DFT results

Formula  Symmetry  Case  Functional  Remark  Result
rhombohedral Ta2PtTi3  No. 166  -  PET-OMat-S (machine-learned potential)  -  arithmetic mean of the Voigt and Reuss shear moduli 69.56 GPa; E_Hill 181.3 GPa; c11 221.1 GPa; c12 69.88 GPa; c13 147.8 GPa; c33 276.6 GPa
rhombohedral MgZn2Al2O6  No. 160  -  DFT (PBEsol)  -  conduction-band effective mass 0.30 m_0
Ag2In  Cmcm  -1.5% biaxial strain in the (001) plane  HSE06 hybrid DFT  -  density of states within about 0.2 eV of the Fermi energy 0.254 states/eV per atom; strain energy 2.581 meV per atom; mean in-plane stress σ∥ (positive = tensile) -1.576 GPa
tetragonal Pd3FeZn2  No. 123  lattice parameters set to Pd3FeCu2 values  r2SCAN meta-GGA  -  density of states within about 0.2 eV of the Fermi energy 0.515 states/eV per atom; spin polarization P close to the Fermi level -42.87 %; maximum site-projected spin moment 3.359 μ_B
trigonal Y3Sb2Se  No. 164  -  TM  -  mean atomic volume 27.2 Å^3/atom
Cs2HOCl  P21/m  -  DFT (PBEsol)  -  theoretical direct band gap 3.820 eV
Ca3MgPSbI2  Pm  -  DFT (PBEsol)  doubtful  total (electronic + ionic) dielectric constant 13.0
monoclinic Pb3SnSe4  No. 12  -  PET-OMat-S (machine-learned potential)  -  maximum phonon frequency at Γ (simulation cell) 137.2 cm⁻¹